{"formula": "B4C", "sg": "Cm, #8", "case": "H_{i}", "xc": "r²SCAN", "shortest H–B separation, defect charge +1 [Å]": 1.25, "shortest H–B separation, defect charge -1 [Å]": 1.16}
{"formula": "SiH3Br adsorbed on the Mo(110) surface", "xc": "RPBE//rev-vdW-DF2", "remark": "the same calculation in rev-vdW-DF2 missed its lab check on binding energies; some starts fell apart, so it may be short-lived", "harmonic Gibbs free energy of adsorption at 10 Pa and 200 °C [eV]": -0.65, "harmonic Gibbs free energy of adsorption at 10 Pa and 300 °C [eV]": -0.40, "harmonic Gibbs free energy of adsorption at 10 Pa and 400 °C [eV]": -0.15}
{"formula": "aqueous Si–N bond cleavage by H3PO4 at a SiF-NH corner site of the Si4(NH)6 cage model of silicon nitride (other corners H-terminated)", "case": "extra explicit waters: 3, etchant: 1 M, mechanism: associative, path: alternative to the lowest found", "xc": "r²SCAN-D4/SMD//B3LYP-D4", "remark": "this method missed its lab check; ωB97M-V's Si-N barriers are far below those from measured etch rates", "maximum Gibbs energy rise from the reactants or any minimum to a later transition state at 25 °C [kJ mol⁻¹]": 23.2}
{"formula": "amorphous InGaZnO4 of low density (5.24 g/cm³)", "case": "Ga atom (neighbours O at 1.92, 1.93, 2.03 and 2.15 Å; H at 1.59 Å; nearest metal Zn at 2.95 Å; 1.59 Å from the defect) at an O vacancy holding two H (charge 0; as two H on metals; the missing O was bonded to 2 Ga and 1 Zn; nearest metals Ga at 1.9 Å, Zn at 2.1 Å, Ga at 2.2 Å, In at 3.4 Å and Ga at 3.7 Å)", "xc": "r²SCAN", "remark": "such values missed their lab check; a learned potential made the glass; the sign means little, as η is near 1", "⁷¹Ga QCC (C_Q) [MHz]": 14.6, "η (EFG)": 0.95}
{"formula": "intermediate of the gas-phase ligand exchange Al(N(CH3)2)3 + AlH3 → AlH(N(CH3)2)2 + AlH2(N(CH3)2)", "case": "singlet, with both the reactant and the product bonds", "xc": "ωB97X-D3(BJ)", "Al–N distance (bond broken in the reaction) [Å]": 1.96, "Mayer bond order (MBO) of the Al–N bond cleaved during the reaction": 0.65, "Al–H distance (bond broken in the reaction) [Å]": 1.73, "Mayer bond order (MBO) of the Al–H bond cleaved during the reaction": 0.50, "Al–H separation for the bond created by the reaction [Å]": 1.75, "Mayer bond index of the Al-H bond that the reaction creates": 0.46}
{"formula": "reaction MnBr(CO)3⁺(g) → Mn(CO)3(g) + Br⁺(g)", "xc": "ωB97M-V//ωB97X-D3(BJ)", "remark": "not checked against measurements; far from the other functionals", "energy of dissociation at 0 K [eV]": 8.50}
{"formula": "supported Cu_2 cluster on 1L SnS2 (1T polytype)", "case": "non-reacted adsorption configuration", "xc": "r²SCAN+rVV10", "remark": "this method missed its lab check; a much lower form may have been missed; the flat form isn't level", "energy of the heaped or upright form less the flat-lying form [eV]": 2.04}
{"formula": "Al(C2H5)2F/NiAl(110) with mixed Al/Ni termination", "xc": "detailed balance with unit sticking on rev-vdW-DF2", "remark": "this method missed its lab check on binding energies", "log10 of the desorption rate constant in s⁻¹ at 200 °C": 2.8, "log10 of the desorption rate constant in s⁻¹ at 300 °C": 5.4, "log10 of the desorption rate constant in s⁻¹ at 400 °C": 7.2}
{"formula": "dissociation of adsorbed SiH2 into adsorbed SiH and H on Ru(0001)", "xc": "harmonic transition-state theory on optB88-vdW//rev-vdW-DF2", "remark": "the same calculation in rev-vdW-DF2 missed its lab check on barriers", "common logarithm of the rate constant of the back reaction in s⁻¹ per site, at 300 °C and unit coverages": 12.0}
{"formula": "W5Si3", "sg": "I4/mcm", "case": "off-center O on Si's site, the 8h Si site", "xc": "PBEsol", "remark": "not checked against measurements", "formation energy relative to the most stable O site in the extreme W-rich limit, where a native defect has zero formation energy [eV]": 0.38, "formation energy relative to the most stable O site in the extreme Si-rich limit, where a native defect has zero formation energy [eV]": 2.09, "E_f − E_f,min for O sites at mid-range chemical potentials [eV]": 1.05}
{"formula": "pair of neutral He and Zn atoms in vacuum", "case": "lowest-energy state found, with respect to the isolated atoms", "xc": "scalar-relativistic LDA", "remark": "not checked against measurements", "pair potential V(r) at r = 0.05 Å [eV]": 11768.8, "pair potential V(r) at r = 0.07 Å [eV]": 7389.4, "pair potential V(r) at r = 0.1 Å [eV]": 4339.9, "pair potential V(r) at r = 0.125 Å [eV]": 3038.5, "pair potential V(r) at r = 0.15 Å [eV]": 2226.0, "pair potential V(r) at r = 0.2 Å [eV]": 1287.0}
{"formula": "In-Ga-O in the amorphous phase (In:Ga at. ratio 1:2)", "case": "O atom (bonded to 3 In and 1 Ga; 3.87 Å from the defect) at an O vacancy holding one H (charge +1; as H on metal; the missing O was bonded to 1 In and 3 Ga; nearest metals Ga at 2.1 Å, Ga at 2.1 Å, In at 2.2 Å, Ga at 2.4 Å and Ga at 3.2 Å)", "xc": "r²SCAN", "remark": "such values missed their lab check; a learned potential made the glass", "¹⁷O NMR quadrupolar coupling parameter C_Q [MHz]": 1.90, "η (EFG)": 0.16}
{"formula": "diamond cubic Si", "sg": "Fd-3m", "case": "Se on Si's site, charge +1, spin 1/2, about Td symmetry, nucleus: Si with 4 Si at 2.34 to 2.36 Å, 2.34 Å from the atom with the most spin, mean of 12 alike", "xc": "DD-PBE0 on HSE06 geometries", "N↑ − N↓ in the atom's Voronoi cell [electrons]": 0.008}
{"formula": "NH2/NH-terminated a-Si3N4 (4.3 NH2 nm⁻², 4.3 NH nm⁻²)", "case": "etch step (*N)2(*NH)Si(NH2) + HF(g) → (*N)2SiF(NH2)···*NH2 (HF adding across the Si-N back bond (to *NH)), at the Si that starts bonded to N at 1.71, N at 1.71, N at 1.81 and N at 1.85 Å, 1.16 nm² cell", "xc": "r²SCAN+rVV10", "remark": "one patch of a glass that a learned potential made; one site of one small amorphous model; the surface is metastable, as it has a lower form", "zero-point energy correction to the barrier relative to the adsorbed reactant [eV]": 0.07, "ΔZPE (separated reactants → TS) [eV]": 0.13, "ΔZPE for reactant adsorption [eV]": 0.06}
{"formula": "C substituting for Te in free-standing monolayer GaTe", "xc": "rev-vdW-DF2", "remark": "not checked against measurements", "formation energy when neutral (from graphite and solid Te) [eV]": 3.74}
{"formula": "OH-terminated α-cristobalite SiO2(101) with 4.9 single Si-OH groups per nm²", "case": "band of the Si-O stretch of OH bonded to Si (mixed with the motion of the slab's own bonds; the higher in wavenumber of 2 such; one mode per cell) at the reacting site after the step O-H* + MoOCl4 → O-MoOCl3* + HCl, lateral cell size 1.6 nm²", "xc": "rev-vdW-DF2", "remark": "not checked against measurements; the product may have lower forms", "surface-normal component of the infrared intensity per cell [km/mol]": 52}